Task: estimate the r2SCAN meta-GGA result for Ni₃PtFe₃Mn (P4mm).
Answer: unit cell dimension a 2.660 Å, cell parameter along the c axis 13.81 Å, calculated density 10.09 g/cm^3, average nearest-neighbor distance 2.523 Å and shortest interatomic contact 2.487 Å

Q: What does r2SCAN meta-GGA give for the (001) facet of VSiO₃ (C2/c) (5.0 Å thin film) (remark: not the ground state)?
A: The largest single-site spin moment (m_max) is 2.007 μ_B.

Task: estimate the r2SCAN meta-GGA result for a neutral Zr(Bi) center in BiZr₂O₂ (I4/mmm) (25-atom cell, μi = μi(pure element)).
Answer: formation energy 2.9 eV

Task: estimate the r2SCAN+rVV10 result for a Ge(In) center in B2 InRh (site fraction 1/16).
Answer: average DOS within approximately ±0.4 eV of the Fermi level 0.522 states/eV per atom

Q: What does HSE06 hybrid DFT give for Zn₂AuPdSr₂ (Pmc2₁)?
A: The ΔEf is -0.6 eV per atom.

Q: What does r2SCAN meta-GGA give for SnCd₂SeS₃ (P1)?
A: The ΔEf is -0.6 eV per atom.

Task: estimate the DFT (PBEsol) result for ordered CaAgAl₂.₅Ga₀.₅ (Amm2).
Answer: ΔEf -0.3 eV per atom

Q: What does r2SCAN meta-GGA give for the (010) facet of Ag₃GeS₄ (Pmn2₁) (13.6 Å thin film)?
A: The vacuum work function is 6.1 eV.

Q: What does HSE06 hybrid DFT give for NaScPb2O6 (R3)?
A: The calculated largest spacing between adjacent energy levels near the Fermi level is 2.072 eV and the calculated HOMO-LUMO energy gap ΔEHL is 2.072 eV.

Task: estimate the DFT (PBEsol) result for the (100) facet of InMg₂NaSe₄ (I-42m) (12.5 Å thin film).
Answer: ionisation energy 5.6 eV

Task: estimate the HSE06 hybrid DFT result for the (110) facet of Ga₂AgSc₈ (C2/m) (13.3 Å thin film).
Answer: calculated band gap 0.0 eV

Q: What does mBEEF give for an As(O) center in rutile-type IrO₂ (site fraction 1/16)?
A: The average DOS within approximately ±0.4 eV of the Fermi level is 0.465 states/eV per atom.

Q: What does HSE06 hybrid DFT give for the (10-10) surface of CdZn2Se3 (P31m) (6.1 Å film)?
A: The calculated band gap is 2.9 eV.

Q: What does r2SCAN+SOC give for the (001) facet of In₂PdLa₂ (C2/m) (11.3 Å thin film)?
A: The vacuum work function is 3.7 eV.

Task: estimate the r2SCAN meta-GGA result for a Cd(Ag) center in Ag₂Pd₉Pt (P4/mmm) (site fraction 1/4).
Answer: energy of substitution -1.1 eV

Q: What does DFT (PBEsol) give for the (001) facet of AuSr₂ (Pnnm) (4.5 Å thin film)?
A: The average DOS within approximately ±0.2 eV of the Fermi level is 0.838 states/eV per atom.

Task: estimate the optB88-vdW result for CoZrGe (Cmc2₁).
Answer: average DOS within approximately ±0.4 eV of the Fermi level 0.899 states/eV per atom

Task: estimate the HSE06 hybrid DFT result for the (11-20) facet of InSc₂Se (P6₃/mmc) (3.6 Å thin film).
Answer: calculated band gap 0.0 eV

Q: What does HSE06 hybrid DFT give for the (110) surface of MgSc3Pd2 (P4/mmm) (9.5 Å film)?
A: The calculated band gap is 0.0 eV.

Task: estimate the DFT (PBEsol) result for the (010) facet of V₃Ti₅C₂N₂ (Cm) (10.2 Å thin film) (remark: doubtful: differences from other cells or methods may come from unequal k-meshes, smearings or other settings).
Answer: largest single-site spin moment (m_max) 0.598 μ_B

Task: estimate the r2SCAN+SOC result for a neutral H interstitial in InGa5Al2N8 (C222) (32-atom cell, from the pure elements) (remark: doubtful: it includes the strain energy of another functional's geometry).
Answer: formation energy 3.0 eV

Task: estimate the DFT (PBEsol) result for La3Te2S (P-3m1).
Answer: average DOS within approximately ±0.4 eV of the Fermi level 0.634 states/eV per atom

Q: What does PET-OMAD-S (machine-learned potential) give for Al₂Mo₂VNb₃ (C2)?
A: The ΔEf is -0.2 eV per atom.

Task: estimate the DFT (PBEsol) result for a Pb(Al) center (next to 3 Ag, 6 Al and 3 Co) in Al₂AgCo₂ (R3m) (site fraction 1/14).
Answer: average DOS within approximately ±0.4 eV of the Fermi level 0.823 states/eV per atom, spin polarisation near the Fermi level -36.77 %, total magnetization of the cell 11.34 μ_B and largest single-site spin moment (m_max) 1.358 μ_B